Computed values

formula; symmetry; system; theory; remark; result
HfZrO4; P2_1; substitutional As impurity at the Hf site, alloy with ordered site occupancies; r2SCAN with HSE06 band edges; "such peaks were too low in GaN; this method missed its lab check on levels"; peak emission energy Eem for electron capture at charge +1 (if radiative) 0.98 eV
NH2/NH3-terminated AlN(0001), with NH2 on 3/4 and NH3 on 1/4 of the topmost Al atoms; -; tetraisopropoxohafnium adsorbed, simulation cell cross-section 1.00 nm²; ωB97M-V//r2SCAN+rVV10; "not checked against measurements; crowded by its periodic images; the polar slab has an unscreened field"; molecular adsorption energy, E(surface + molecule) − E(surface) − E(molecule) -1.57 eV
gaseous MnH⁻; -; sextet, anion of: manganese monohydride; ωB97X-D3(BJ); -; "Hirshfeld atomic charge of Mn -0.69 e; Hirshfeld atomic charge of H -0.31 e; unpaired spin population on manganese from Hirshfeld analysis 4.96; unpaired spin population on hydrogen from Hirshfeld analysis 0.04"
wurtzite GaN; P6_3mc; substitutional P impurity at the N site, charge +1, spin 1/2, about C1 symmetry, nucleus: N with 4 Ga at 1.92 to 1.97 Å, 3.22 Å from the atom with the most spin; PBEsol on HSE06 geometries; -; "a_iso(¹⁴N) 3.28 MHz; b(¹⁴N) in A∥ = a + 2b 3.61 MHz; ¹⁴N NQCC -0.28 MHz; integrated spin magnetization in the atom's Voronoi volume 0.069 electrons"
abstraction reaction In(CH3)3 + OH → In(CH2)(CH3)2 + H2O in the gas phase; -; -; transition-state theory with Eckart tunneling on ωB97M-V//ωB97X-D3(BJ); "in ωB97M-V at 300 °C it's limited by collisions, so only an upper bound; overstated, as the saddle lies below the reactants"; "log10 P_rxn (per collision, T = 100 °C, high-pressure limit) 0.0; log10 P_rxn (per collision, T = 200 °C, high-pressure limit) 0.0; log10 P_rxn (per collision, T = 300 °C, high-pressure limit) -0.1; log10 P_rxn (per collision, T = 400 °C, high-pressure limit) -0.3"
dissociation of adsorbed SiF3CH3 into adsorbed CH3 and SiF3 on Si-terminated C49 TiSi2(021) (lattice parameters a < c < b); -; -; optB88-vdW//rev-vdW-DF2; the same calculation in rev-vdW-DF2 missed its lab check; "forward barrier Ea,fwd, referenced to the adsorbed reactant 1.90 eV; transition-state energy relative to the gas-phase reactant 1.53 eV"
neutral Lu atom interacting with a neutral Tl atom in vacuum; -; lowest-energy electronic solution found, vs. two non-interacting atoms; scalar-relativistic ωB97M-V; "not checked against measurements; lacks spin-orbit coupling, which matters here"; "interaction potential at an internuclear distance of 2 Å 5.212 eV; interaction potential at an internuclear distance of 2.2 Å 1.646 eV; interaction potential at an internuclear distance of 2.4 Å -0.094 eV; interaction potential at an internuclear distance of 2.6 Å -0.871 eV"
a-In–Ga–Zn–O with cation ratio In:Ga:Zn = 4:1:1; -; "In atom (bonded to 5 O; 2.62 Å from the defect) at interstitial H (charge +1; as a hydroxyl; nearest metals Zn at 2.4 Å, In at 2.5 Å, In at 2.6 Å, In at 2.7 Å and In at 2.7 Å)"; r2SCAN meta-GGA; "not checked against measurements; a learned potential made the glass; without the cell's charged background, about 0.2 eV higher per unit of positive charge; with the core hole its sign may differ"; "ΔEB(In 1s, initial state) with respect to the pristine-film In average 0.11 eV; ΔEB(In 1s, initial state) with respect to the same site in the defect-free cell 0.13 eV"
F/SiO2(0001) (α-quartz, F coverage 9.7 nm⁻²); -; "etch step (*O)SiF3 + HCl(g) → *OH + SiClF3(g) (HCl breaking the last Si-O back bond; once the site has reacted with 1 HF), supercell cross-section 1.44 nm²"; r2SCAN+rVV10; -; "outward dipole moment of the cell at the TS relative to the unreacted surface -0.14 e Å; Δμ⊥ per cell (outward positive, post-step minus pre-step surface, any gas product gone) 0.01 e Å"
clean (110) surface of Mo; -; reaction GeH4 → GeH3* + H* (dissociative adsorption), periodic surface cell, 1.12 nm²; rev-vdW-DF2//r2SCAN+rVV10; "not checked against measurements; other bonds change too"; overall reaction energy, from the separated reactants to the product -4.10 eV
gaseous Ta(NEtMe); -; name: (ethylmethylamido)tantalum; ωB97X-D3(BJ); -; zero-point energy EZP 3.007 eV
the reaction AlH3(N(CH3)3)* → AlH3* + N(CH3)3* on Ru(0001) precovered with 13.8 Al per nm²; -; 1.02 nm² cell; rev-vdW-DF2; "this method missed its lab check on clean surfaces' barriers; the surface itself rearranges; no saddle, as the path falls straight to the products; the top lies below the separated reactants or products"; maximum energy along the proposed reaction path, relative to the gas-phase reactant -0.99 eV
4H-SiC; -; H in an interstitial position, most favourable atomic arrangement for each defect charge; DD-r2SCAN; not checked against measurements; "relaxation volume for q = +1, EF at the VBM 1.9 Å^3; relaxation volume (charge state +1, electron reservoir at the CBM) 2.4 Å^3; formation energy shift per percent of tensile biaxial (001) strain, q = +1, at EF = EV -77 meV/%; lowest slope of formation energy vs. tensile strain among defect orientations, uniaxial stress along [100], charge +1, Fermi level at the valence band maximum -69 meV/%; max. dE_f/dε over orientations (uniaxial stress ∥ [100], tensile ε > 0, q = +1, EF = E_VBM) -12 meV/%"
amorphous Ga2O3; -; O atom (bonded to 3 Ga at 1.85 to 2.02 Å), defect-free, quenched sample 2; r2SCAN meta-GGA; "such values missed their lab check; a learned potential made the glass"; "oxygen-17 quadrupolar coupling C_Q 5.38 MHz; electric field gradient asymmetry parameter 0.25"
non-crystalline InGaZnO4 formed by cooling at 270 kelvin per picosecond; -; "In atom (with a share of the trapped electrons; neighbours O at 2.17, 2.24, 2.25 and 2.55 Å; nearest metal In at 2.86 Å; 0.99 Å from the defect) at an O vacancy (charge 0; the missing O was bonded to 2 In and 1 Ga; nearest metals In at 1.0 Å, In at 2.2 Å, Ga at 2.9 Å, Ga at 3.4 Å and Zn at 3.7 Å)"; r2SCAN meta-GGA; "such values missed their lab check, which had only other elements; a learned potential made the glass; the structure isn't a minimum in HSE06"; "¹¹⁵In NQCC (C_Q) -226 MHz; electric field gradient asymmetry parameter 0.40"
(001)-oriented polar orthorhombic Hf0.5Zr0.5O2 (space group Pca2_1) between short-circuited carbon-terminated TiC(111) electrodes; -; 8 cation planes thick, ordered alloy, rock-salt TiC strained to fit the film, single domain, polarization counted from cubic fluorite, at the interface that the polarization points away from; r2SCAN+rVV10; "not checked against measurements; an electrode reconstructed; an interface reacted"; "Hf(film)–C(electrode) contacts per unit interface area 12.6 per nm²; minimum distance between Hf in the film and C in the electrode 2.28 Å; mean contact distance d(Hf_film–C_electrode) 2.59 Å; Zr(film)–C(electrode) contacts per unit interface area 13.9 per nm²; minimum distance between Zr in the film and C in the electrode 2.33 Å; mean contact distance d(Zr_film–C_electrode) 2.67 Å"
the reaction Cu(acac)* → Cu* + acac* on Al-terminated θ-CuAl2(001); -; acac: acetylacetonate; rev-vdW-DF2; "this method puts whole depositions too far uphill; the surface itself rearranges"; reaction energy relative to isolated adsorbed species, without coadsorbate interactions -0.25 eV
dipolar dissociation (DD) channel e + CrO2H2 → H⁻ + [CrO2H]⁺ + e (gas phase, rearranged cation); -; -; r2SCAN-D4//ωB97X-D3(BJ); "not checked against measurements; the double hybrid and the other functionals disagree"; thermochemical threshold at 0 K 9.39 eV
Si-doped GaN (P63mc, 2.78% of Ga sites substituted, 1.2×10²¹ cm⁻³); -; neutral dopants in a periodic supercell, undoped r2SCAN lattice parameters, without SOC; TASK on r2SCAN geometries; not checked against measurements; rms electron–defect scattering matrix element of the dopant multiplied by supercell volume Ω, for q = 0.61 Å⁻¹ at 1.21 eV from the conduction band edge 24 eV Å³
amorphous HfO2 with 6.7 OH per nm²; -; full inhibitor layer of ethanethiol (bound by EtSH + OH* → C2H5S* + H2O), 1.19 nm² cell, 3.3 molecules per nm²; r2SCAN+rVV10; one patch of a glass that a learned potential made; "average S-Hf bond length to the surface 2.65 Å; mean fragment charge (Bader) for the largest adsorbed piece of a molecule -0.59 e; supercell dipole moment change from the uninhibited surface, positive when the positive end points to the vacuum -0.22 e Å"
Cl-covered Si(001)-2×1, with one P atom just under the site; -; "reaction GeH4(g) + Cl* → H* + GeH3Cl(g) (exchange with a surface group; the two bonds swap partners) at a surface Si atom, periodic surface cell, 2.36 nm²"; RPBE//r2SCAN+rVV10; "not checked against measurements; a lower path may exist; includes a rearrangement after desorption"; overall activation energy, largest rise from any state to a later one, with desorption included 1.96 eV
hydroxylated α-Al2O3(0001), with 15.3 bridging OH per nm²; -; "reaction O-H* + O-Mg(C5H5)* → (O)2Mg* + CpH (later ligand exchange; following O-H* + MgCp2 → O-Mg(C5H5)* + CpH; the grafted Mg is bonded to one O and two OH of the surface), 1.37 nm² cell"; ωB97M-V//r2SCAN+rVV10; r2SCAN+rVV10 missed its lab check on barriers; "activation energy Ea 1.01 eV; reverse activation energy from the adsorbed products 0.27 eV; overall activation energy, largest rise from any state to a later one, with desorption included 1.65 eV"
O vacancy at the 180° domain wall on (110) in polar orthorhombic (Pca2₁) Hf0.5Zr0.5O2; -; with the tetragonal pattern reversed and the polar layers in register, cations ordered in planes that alternate along c, charge +2, defect at (0.25, 0.25, 0.25) of the non-polar parent's cell, 4-fold O site, one defect per 74 Å² of wall; r2SCAN+rVV10; "not checked against measurements; uncorrected for its images' field, which can attract the wall"; "binding energy of the defect to the domain wall, positive for attraction 0.016 eV; magnitude of the defect energy difference between the two domains 0.163 eV"
Si(111) surface with each topmost Si atom capped by a single CH3; -; etch step (*Si)3Si(CH3) + H2O(g) → (*Si)2Si(CH3)(OH) + *SiH (H2O breaking the Si-Si back bond), supercell cross-section 1.15 nm²; r2SCAN+rVV10; this method missed its lab check on barriers; "activation barrier relative to the adsorbed reactants 2.69 eV; TS energy relative to isolated reactants 2.56 eV; backward barrier 1.83 eV; overall barrier height (largest energy of any state relative to any preceding state) 2.69 eV"